DFT results

[r2SCAN+rVV10] HBr + bare siloxane-terminated α-quartz SiO2(0001) system, molecular adsorption, coverage 0.70 nm⁻²: surface deformation energy = 0.00 eV, adsorbate deformation energy = 0.00 eV, adsorbate-slab interaction energy, excluding deformation energies = -0.21 eV, nonlocal correlation contribution to the adsorption energy (dispersion) = -0.10 eV, ΔZPVE upon adsorption = 0.03 eV, top harmonic vibrational wavenumber of the adsorbate = 2600 1/cm